Rb₂Pb₂O₃ (space group P4₂/nnm)
functional: r²SCAN
ion-clamped dielectric constant (r²SCAN): 4.44

ordered Rb₀.₅Li₀.₅LuS₂ (space group R3̄m)
functional: r²SCAN
ion-clamped dielectric constant (r²SCAN): 4.98

Mg₃Sc₂Si₃O₁₂ (space group Ia3̄d)
functional: r²SCAN
ion-clamped dielectric constant (r²SCAN): 3.26

B2O3 (space group R3)
functional: r²SCAN
ion-clamped dielectric constant (r²SCAN): 1.66

wurtzite BeO (space group P6₃mc)
functional: r²SCAN
ion-clamped dielectric constant (r²SCAN): 2.95
experiment: electronic permittivity = 2.95 (square of refractive index)

ordered In₀.₅Al₀.₅P (space group P1)
functional: r²SCAN
ion-clamped dielectric constant (r²SCAN): 8.29

CaPb₂TeO₆ (space group P2₁/c)
functional: r²SCAN
ion-clamped dielectric constant (r²SCAN): 4.96

LiYS₂ (space group R3̄m)
functional: r²SCAN
ion-clamped dielectric constant (r²SCAN): 5.36

KAgTe (space group P4/nmm)
functional: r²SCAN
ion-clamped dielectric constant (r²SCAN): 5.97

LiScHfO₄ (space group I4̄m2)
functional: r²SCAN
ion-clamped dielectric constant (r²SCAN): 3.89

cubic perovskite TlCaF₃
functional: r²SCAN
ion-clamped dielectric constant (r²SCAN): 2.75

defect chalcopyrite CdGa2S4 (space group I-4)
functional: r²SCAN
ion-clamped dielectric constant (r²SCAN): 5.35
experiment: electronic permittivity = 6.2 (along c, 300 K)

OsSi₄As₃P (space group P1)
functional: r²SCAN
ion-clamped dielectric constant (r²SCAN): 13.95

LaNbO4 (space group I41/a)
functional: r²SCAN
ion-clamped dielectric constant (r²SCAN): 4.33

NaLi₂Sb (space group Fm3̄m)
functional: r²SCAN
ion-clamped dielectric constant (r²SCAN): 7.76

TeOF₂ (space group P4₁)
functional: r²SCAN
ion-clamped dielectric constant (r²SCAN): 3.23

ordered LiSr₀.₅Ca₀.₅H₃ (space group Fm3̄m)
functional: r²SCAN
ion-clamped dielectric constant (r²SCAN): 4.48

LaHBr2 (space group P63/mmc)
functional: r²SCAN
ion-clamped dielectric constant (r²SCAN): 4.07

SrCuTeF (space group P4/nmm)
functional: r²SCAN
ion-clamped dielectric constant (r²SCAN): 6.04

Sr₂Bi₂O₃S₂ (space group C2)
functional: r²SCAN
ion-clamped dielectric constant (r²SCAN): 5.70

RbAlW2O8 (space group P-3m1)
functional: r²SCAN
ion-clamped dielectric constant (r²SCAN): 2.74

ordered Na₀.₅Li₀.₅AlSe₂ (space group I4̄)
functional: r²SCAN
ion-clamped dielectric constant (r²SCAN): 4.40

MgBeSe₂ (space group I4̄2d)
functional: r²SCAN
ion-clamped dielectric constant (r²SCAN): 4.95

Li₅Lu₅Mg₂O₁₂ (space group F222)
functional: r²SCAN
ion-clamped dielectric constant (r²SCAN): 3.63

YOBr (space group P4/nmm)
functional: r²SCAN
ion-clamped dielectric constant (r²SCAN): 3.89

KAlSiO₄ (space group P6₃)
functional: r²SCAN
ion-clamped dielectric constant (r²SCAN): 2.36

Mg(NO₃)₂ (space group Pa3̄)
functional: r²SCAN
ion-clamped dielectric constant (r²SCAN): 2.39

LaY₄N₅ (space group R3̄m)
functional: r²SCAN
ion-clamped dielectric constant (r²SCAN): 10.47

Ca₂La₂N₃I (space group R3̄m)
functional: r²SCAN
ion-clamped dielectric constant (r²SCAN): 6.87

Ag₂PdCl₆ (space group R3̄)
functional: r²SCAN
ion-clamped dielectric constant (r²SCAN): 6.58

tetragonal SrSnO₃ (space group I4/mcm)
functional: r²SCAN
ion-clamped dielectric constant (r²SCAN): 3.94

Cs₃AcV₂O₈ (space group P3̄m1)
functional: r²SCAN
ion-clamped dielectric constant (r²SCAN): 3.19